Computed values

crystal; system; theory; remark; result
substitutional Ir on the Al site at the 52.2° Σ75 (3 -4 0)/(2 -11 10) asymmetric grain boundary in CsCl-type IrAl; lowest arrangement found, 1.49 antisite atoms per nm²; PBEsol; "not checked against measurements; a lower structure may exist"; mean E_seg per antisite atom (vs. substitutional site in bulk IrAl, negative = bound) -2.01 eV
Cl substituting for Al at the metastable form of the coincidence interface of IrAl(110) with O-terminated α-quartz SiO2(0001); substituting for Al 0.6 Å from the interface plane, one solute atom per 1.27 nm², matched at 10:6 surface cells, rotated by 0°, SiO2 strained by 1.4% and -0.6%; r2SCAN; "not checked against measurements; an idealized interface, with no sites tried inside the SiO2; the partner has distorted; the clean interface may be only metastable; the host has moments that may be an artifact; the solute relaxes over 1 Å off that site"; segregation energy relative to a substitutional site in bulk IrAl (negative = favorable segregation) -3.38 eV
Cl substituting for Al at the IrAl(110)/Ta-terminated WC-type TaN(0001) coincidence interface; one solute atom per 1.14 nm², matched at 9:16 surface cells, rotated by 5.9°, TaN strained by -0.4% and -4.2%; RPBE; "not checked against measurements; an idealized interface, with no sites tried inside the TaN"; energy change on moving the solute from a substitutional site in bulk IrAl to the most stable segregation site -1.94 eV